First-principles data

Crystal & Case & Theory & Remark & Energy of the proposed path's top above the separately adsorbed products [eV] \\
\hline
dissociation of adsorbed O$_2$ into 2 adsorbed O atoms on Ru(0001) at an EtCp coverage of 1.9 nm⁻² & simulation cell of 1.59 nm² in the surface plane & r2SCAN+rVV10//rev-vdW-DF2 & the same calculation in rev-vdW-DF2 missed its lab check on clean surfaces' barriers; no saddle, as the path falls straight to the products & 3.66 \\
the reaction MoF6* → MoF5* + F* on Mo(110) precovered with 7.1 F per nm² & 1.12 nm² cell & rev-vdW-DF2 & this method missed its lab check on clean surfaces' barriers; the layer rearranges into a higher form than its reference, and a lower one may exist; it may split as it lands; no saddle, as the path falls straight to the products; further bonds break past the saddle; the top lies below the separated reactants or products & 1.60 \\